DFT results

benitoite-type BaTiSi3O9
functional: DFT (r2SCAN)
cohesion energy: 6.49 eV atom⁻¹

cubic CaTiO3, r2SCAN-optimized structure
functional: RPA
cohesion energy: 6.02 eV atom⁻¹

P2Se5 [P21/c]
functional: DFT (r2SCAN)
cohesion energy: 2.81 eV atom⁻¹

α-NaVO3 [C2/c, monoclinic], r2SCAN-optimized structure
functional: diffusion Monte Carlo
cohesion energy: 5.12 eV atom⁻¹

Mg3Sb2 [P-3m1]
functional: r2SCAN+rVV10
cohesion energy: 2.69 eV atom⁻¹

cubanite (CuFe2S3)
functional: DFT (r2SCAN)
cohesion energy: 4.23 eV atom⁻¹

delafossite CoPdO2 [R-3m, rhombohedral]
functional: DFT (r2SCAN)
cohesion energy: 4.70 eV atom⁻¹

monoclinic Ba6BiB3S12 [P21/c, monoclinic]
functional: r2SCAN+rVV10
cohesion energy: 4.93 eV atom⁻¹

B1 LiF, r2SCAN-optimized structure
functional: RPA
cohesion energy: 4.24 eV atom⁻¹
lab value: cohesive energy = 199 kcal/mol

A15 Zr3Au [Pm-3n, cubic]
functional: DFT (r2SCAN)
cohesion energy: 5.50 eV atom⁻¹

B3 AlSb, geometry optimized at the r²SCAN+rVV10 level
functional: RPA
cohesion energy: 3.30 eV atom⁻¹
lab value: cohesive energy = 3.6 eV per atom

chalcocyanite (CuSO4)
functional: DFT (r2SCAN)
cohesion energy: 4.25 eV atom⁻¹
lab value: cohesive energy = 2385.2 kJ/mol, or 4.1201 eV per atom (298 K)